PdTl2F5 (P4/mmm, No. 123); WC (remark: doubtful: it includes the strain energy of another functional's geometry); formation energy per atom: -1.50 eV per atom
V6CoPd (Pm-3, No. 200); r2SCAN meta-GGA; formation energy per atom: -0.14 eV per atom
InAl2NSb2 (Cm, No. 8); PET-OMat-S (machine-learned potential); formation energy per atom: -0.23 eV per atom
Sr2LiAgIn4Pb2 (Amm2, No. 38); PET-OMat-S (machine-learned potential); formation energy per atom: -0.33 eV per atom
Ga5Al3P5As3 (Pm); PBEsol+D3 (remark: doubtful: it includes the strain energy of another functional's geometry); formation energy per atom: -0.25 eV per atom
Sc4Ge2N (I4/mmm, No. 139); DFT (PBEsol); formation energy per atom: -1.18 eV per atom
CdSnS (P3m1, No. 156); DFT (PBEsol); formation energy per atom: -0.23 eV per atom
SnPo (F-43m, No. 216); HSE06 hybrid DFT; formation energy per atom: 0.10 eV per atom
BeHgZnS3 (Imm2); MACE-MPA-0 (machine-learned potential); formation energy per atom: -0.61 eV per atom
Hg2Zn3SSe4 (R3m, No. 160); r2SCAN+D3(BJ) (remark: doubtful: it includes the strain energy of another functional's geometry); formation energy per atom: -0.57 eV per atom
TaMo6 (Fmmm, No. 69); r2SCAN meta-GGA; formation energy per atom: -0.04 eV per atom
Ba2IrAl (R3m, No. 160); DFT (PBEsol); formation energy per atom: -0.36 eV per atom
Mn2Pd12BiSb (I4/mmm, No. 139), spins ferromagnetic; revTPSS (remark: doubtful: it includes the strain energy of another functional's geometry); formation energy per atom: -0.31 eV per atom
MgZn2HgSe4 (Aem2, No. 39); r2SCAN+D4 (remark: doubtful: it includes the strain energy of another functional's geometry); formation energy per atom: -0.83 eV per atom
Sc4NiPt2Pd (R-3m, No. 166); r2SCAN meta-GGA; formation energy per atom: -1.04 eV per atom
Sc5Bi4Se (I4/mmm, No. 139); SevenNet-0 (machine-learned potential); formation energy per atom: -0.89 eV per atom
AgYPo2 (R-3m, No. 166); DFT (PBEsol); formation energy per atom: -0.58 eV per atom
YInSe3 (R3m, No. 160); r2SCAN+D3(BJ); formation energy per atom: -1.43 eV per atom
AgNiIn2 (P3m1, No. 156); DFT-LDA (remark: doubtful: it includes the strain energy of another functional's geometry); formation energy per atom: 0.18 eV per atom
CdSn2ZnO4 (Imm2, No. 44); r2SCAN+rVV10; formation energy per atom: -1.25 eV per atom
H2Mg2O3 (P-3m1, No. 164); RPA@r2SCAN (remark: doubtful: it includes the strain energy of another functional's geometry); formation energy per atom: -2.21 eV per atom
CoTiN2 (P3m1, No. 156); PET-OMat-S (machine-learned potential); formation energy per atom: -0.75 eV per atom
BaIrGeO6 (P312, No. 149); TM; formation energy per atom: -1.61 eV per atom
SnS (Imm2, No. 44); PET-MAD-S 1.6 (machine-learned potential) (remark: doubtful: it includes the strain energy of another functional's geometry); formation energy per atom: -0.47 eV per atom; vs expt.: SnS (Pnma): formation enthalpy = -100 kJ/mol (298 K)
TiMo3S4Se4 (P3m1, No. 156); HSE06+D3(BJ) (remark: doubtful: it includes the strain energy of another functional's geometry); formation energy per atom: -0.97 eV per atom
ZrTiSe2Te2 (P-3m1, No. 164); r2SCAN+D3(BJ); formation energy per atom: -1.20 eV per atom
Au4Ag4Ge (I4/mmm); MACE-MPA-0 (machine-learned potential); formation energy per atom: -0.01 eV per atom
Ti2NbTe4 (C2/m); DFT (PBEsol); formation energy per atom: -0.62 eV per atom
ordered LaSe0.8S0.2 (I4/mmm, No. 139); r2SCAN meta-GGA; formation energy per atom: -2.29 eV per atom
PtFe2CoNi (P4mm); HSE06 hybrid DFT (remark: doubtful: it includes the strain energy of another functional's geometry); formation energy per atom: -0.29 eV per atom
Mg2Pt9Ru (P4/mmm, No. 123); vdW-DF2 (remark: doubtful: it includes the strain energy of another functional's geometry); formation energy per atom: -0.27 eV per atom
Co3PtNi2 (I41/amd); PET-OMat-S (machine-learned potential); formation energy per atom: -0.03 eV per atom